1. LiAlI4, freestanding sheet: PBEsol average in-plane Young's modulus of the sheet 27.37 N/m
2. Ga2SeS, sheet: PBEsol average in-plane Young's modulus of the sheet 77.00 N/m
3. PtS2, freestanding sheet: PBEsol average in-plane Young's modulus of the sheet 82.76 N/m
4. AlBN2, freestanding sheet: PBE average in-plane Young's modulus of the sheet 148.7 N/m
5. Sb2SeTe2, freestanding sheet: SevenNet-l3i5 (machine-learned potential) average in-plane Young's modulus of the sheet 37.91 N/m
6. WSe2, freestanding sheet: revPBE average in-plane Young's modulus of the sheet 111.9 N/m
7. ScBiSe2Te, freestanding sheet: PBE average in-plane Young's modulus of the sheet 62.36 N/m
8. Sn2SSe, sheet: PET-MAD-S 1.6 (machine-learned potential) (remark: doubtful: it relaxed to a cell whose proportions differ from the given one's by over 8%) average in-plane Young's modulus of the sheet 20.22 N/m
9. PbSe, freestanding sheet: PBEsol average in-plane Young's modulus of the sheet 53.26 N/m
10. SnSSe, freestanding sheet: PBE average in-plane Young's modulus of the sheet 60.65 N/m
11. MoTe2, freestanding sheet: PBEsol average in-plane Young's modulus of the sheet 87.69 N/m
12. PtSe2, freestanding sheet: LDA average in-plane Young's modulus of the sheet 69.15 N/m